Simulation summary

crystal & system & theory & remark & potential energy of interaction with the atoms 1.1 Å apart [eV] & potential energy of interaction with the atoms 1.2 Å apart [eV] & potential energy of interaction with the atoms 1.3 Å apart [eV] & potential energy of interaction with the atoms 1.4 Å apart [eV] & potential energy of interaction with the atoms 1.5 Å apart [eV] & potential energy of interaction with the atoms 1.6 Å apart [eV] \\
\hline
two-atom system of uncharged Cd and Ta in free space & lowest electronic state found, relative to the separate atoms & scalar-relativistic Hartree-Fock & not checked against measurements; lacks spin-orbit coupling, which matters here & 166.3 & 109.0 & 72.72 & 49.31 & 33.91 & 23.60 \\